{"compound": "SnGe2Si7", "space_group": "#44", "system": "neutral point defect Si_Ge (next to 2 Si and 2 Sn), 50-atom cell", "method": "r2SCAN50", "computed largest spacing between adjacent energy levels near the Fermi level [eV]": 2.850, "computed HOMO-LUMO gap [eV]": 2.850}
{"compound": "RuCoCuAl", "space_group": "#216", "system": "point defect Ag_Ru, 1 in 8", "method": "OFR2", "DOS within ~0.4 eV of E_F [states/eV per atom]": 1.010, "spin polarisation near the Fermi level [%]": -43.10, "total spin moment m_s of the cell [μB]": 11.67, "highest spin magnetic moment among all atomic sites [μB]": 1.109}
{"compound": "Li4RuH6", "space_group": "#167", "system": "neutral point defect V_Li (8-fold site), 44-atom cell", "method": "DD-r2SCANH", "remark": "doubtful: the cell's symmetry or starting geometry may have kept it from a lower structure", "computed largest spacing between adjacent energy levels near the Fermi level [eV]": 2.252, "computed HOMO-LUMO gap [eV]": 1.242, "highest spin magnetic moment among all atomic sites [μB]": 0.290}
{"compound": "Pd5Se4", "space_group": "#14", "system": "point defect S_Se (site 1 of 2), 1 in 16", "method": "PET-MAD-S 1.6 (machine-learned potential)", "substitutional energy [eV]": -0.05}
{"compound": "Ta2WMoN4", "space_group": "P3m1", "system": "As substituting for N (next to 6 Ta), 1 in 16", "method": "r2SCAN", "substitutional energy [eV]": 5.27}
{"compound": "TiNb2Si3Ge3", "space_group": "#5", "method": "PBEsol", "computed band-gap energy [eV]": 0.00}
{"compound": "NiCu3", "space_group": "#59", "system": "(001) surface, 4.3 Å film", "method": "HSE12s", "computed band-gap energy [eV]": 0.00, "experimental value": "bulk Cu0.75Ni0.25 (alloy, Fm-3m): band gap = 0 eV (metallic, no gap)"}
{"compound": "Ru2Al3", "space_group": "#139", "system": "point defect Ga_Ru, 1 in 18", "method": "OFR2", "remark": "doubtful: it includes the strain energy of another functional's geometry", "substitutional energy [eV]": 1.49}
{"compound": "V2Pd9Bi", "space_group": "P4/mmm", "system": "neutral Bi-on-V antisite, 24-atom cell", "method": "PBEsol", "mean radial shift ⟨Δr⟩ of the defect's first neighbours (negative if inward) [Å]": 0.073, "maximum host-atom displacement [Å]": 0.123}
{"compound": "UNiSb2", "space_group": "#129", "system": "(100) surface, 8.6 Å film", "method": "PBEsol", "surface energy [J/m2]": 1.23}
{"compound": "NiAgBi2", "space_group": "#164", "system": "(10-10) surface, 11.1 Å film", "method": "LDA", "surface energy [J/m2]": 0.90}
{"compound": "LaBS3", "space_group": "#11", "method": "SevenNet-0 (machine-learned potential)", "bulk modulus K [GPa]": 37}
{"compound": "ScCoCuSn", "space_group": "#216", "system": "point defect Fe_Cu, 1 in 8", "method": "PET-OMat-S (machine-learned potential)", "substitutional energy [eV]": 0.04}
{"compound": "K2HOCl", "space_group": "#11", "system": "(100) surface, 12.1 Å film", "method": "WC", "EA [eV]": 0.40}
{"compound": "Sc3CoZn2", "space_group": "#123", "method": "PBEsol", "elastic constant C33 [GPa]": 122.3, "elastic constant C44 [GPa]": 61.81, "highest spin magnetic moment among all atomic sites [μB]": 0.645, "ν_VRH": 0.280, "v_L (polycrystal) [km s⁻¹]": 5.452, "polycrystalline shear wave velocity [km s⁻¹]": 3.015}
{"compound": "Nb4NiPt3Si8", "space_group": "#121", "method": "r2SCAN", "D_calc [g/cc]": 8.634, "average nearest-neighbour interatomic distance [Å]": 2.532, "a [Å]": 5.181, "unit-cell parameter c [Å]": 17.77, "mean bond length at the Ni site for 8-fold coordination [Å]": 2.501, "mean bond length at the Pt site for 8-fold coordination [Å]": 2.530}
{"compound": "MgY2S3", "space_group": "P-3m1", "system": "(10-10) surface, 9.8 Å film", "method": "HSE06", "remark": "doubtful", "DOS within ~0.2 eV of E_F [states/eV per atom]": 0.364}
{"compound": "Ir4Ni", "space_group": "#87", "system": "(100) surface, 14.9 Å film", "method": "PBEsol", "surface energy [J/m2]": 3.56}
{"compound": "hafnium molybdate", "space_group": "#164", "system": "two-dimensional (2D) nanosheet, 1 layer", "method": "MS0", "remark": "doubtful", "m_h* (harmonic average over directions) [m0]": 5.781}
{"compound": "Y2Ga2I5Cl3", "space_group": "#1", "method": "optB86b-vdW", "remark": "doubtful: it includes the strain energy of another functional's geometry", "alloy formation enthalpy from the C2/m parent compounds YGaI4 and YGaCl4 [meV atom⁻¹]": 9.331}
{"compound": "indium monoarsenide", "system": "point defect Mo_In, 1 in 16", "method": "r2SCAN", "remark": "doubtful", "substitutional energy [eV]": 2.59}
{"compound": "Ta2Zn3Al3", "space_group": "#47", "system": "point defect Ga_Zn (next to 4 Al, 4 Ta and 4 Zn), 1 in 12", "method": "rev-vdW-DF2", "remark": "doubtful: it includes the strain energy of another functional's geometry", "substitutional energy [eV]": 0.21}
{"compound": "Ga5NPAs3", "space_group": "#8", "system": "(010) surface, 5.7 Å film", "method": "HSEsol", "EA [eV]": 4.42}
{"compound": "Ni5Sn", "space_group": "#65", "system": "(100) surface, 5.5 Å film", "method": "r2SCAN", "magnetic moment per atom [μ_B/atom]": 0.32}